Calculated properties

At the DFT (r2SCAN) level, orthorhombic MnGe₄Se₅ (Immm) shows a ΔEf of -0.28 eV/atom.